DFT results

When Ba2HfNbO6 [Fm-3m] is calculated with DFT (LDA), the mean density of states in a window of roughly ±0.4 eV centred on EF is 0.225 states/eV per atom.
We ran GAM on a neutral nitrogen vacancy (V_{N}) in tetragonal ZrHfN2O [#107] (25-site supercell) and found that its calculated largest gap near EF is 1.022 eV and its calculated energy gap between occupied and unoccupied states is 0.000 eV.
When a (11-20)-oriented hexagonal ScYCTe surface [#186] (t_film = 5.5 Å) is calculated with DFT-PBEsol, the electron affinity is 3.66 eV.
We ran DFT-r2SCAN on a lutetium substitutional on calcium (Lu_{Ca}) in triclinic Al2CaBa2P4 [#2] (1 out of 4) and found that its calculated largest gap near EF is 0.545 eV and its calculated energy gap between occupied and unoccupied states is 0.000 eV.
When a (10-10)-oriented hexagonal Mn3Ta2Si surface [#194] (t_film = 8.3 Å) is calculated with PBEsol+DMFT, the largest persistent d-electron local moment in the paramagnet is 3.069 μB and the instantaneous d-shell moment (maximum over sites) is 3.328 μB.
We ran GW (G₀W₀@HSE06) on monoclinic Ga2AlIn3P6 [#8] and found that its calculated energy gap is 2.10 eV.
When a (100)-oriented tetragonal Al3V5 surface [#119] (t_film = 5.5 Å) is calculated with DFT-PBEsol, the calculated energy gap is 0.00 eV.
When a (001)-oriented orthorhombic Ru6Ti5As surface [#71] (t_film = 6.4 Å) is calculated with DFT-HSE06, the mean density of states in a window of roughly ±0.2 eV centred on EF is 0.525 states/eV per atom.
When the (110) surface of Ni3AgAl4 [P4/mmm] (8.1 Å film) is calculated with DFT-r2SCAN, the workfunction is 4.70 eV.
We ran rev-vdW-DF2 on a 2D form of trigonal AlSCl [#156] (2-layer-thick film) (remark: doubtful) and found that its electron affinity is 5.76 eV.
When the (11-20) surface of RhCoNiAl3 [P3m1] (8.2 Å film) is calculated with DFT-r2SCAN (remark: doubtful), the surface energy is 1.97 J/m2.
When orthorhombic PbRb2Te2 [#72] is calculated with DFT-HSE06, the cell length a is 8.478 Å, the unit-cell parameter b is 14.71 Å and the lattice constant c is 7.663 Å.
When RuRhNi3 [Cm] is calculated with PET-OMat-S (machine-learned potential), the average volume per atom is 12.0 Å3/atom.
When a neutral magnesium vacancy (V_{Mg}) (next to 6 Al, 1 Ba and 7 Mg) in monoclinic Al5Mg7Ba [#8] (26-site supercell) is calculated with DFT-HSE06, the mean density of states in a window of roughly ±0.4 eV centred on EF is 0.351 states/eV per atom.
We ran BEEF-vdW on a (001)-oriented tetragonal SnNbHf surface [#139] (t_film = 15.2 Å) (remark: doubtful: it includes the strain energy of another functional's geometry) and found that its surface energy is 1.19 J/m2.
We ran DFT-PBEsol on Sb substituting for Se (site 1 of 3) in PdGeSe3 [C2/m] (1 in 18) (remark: doubtful: it includes the strain energy of another functional's geometry) and found that its substitutional energy is 1.10 eV.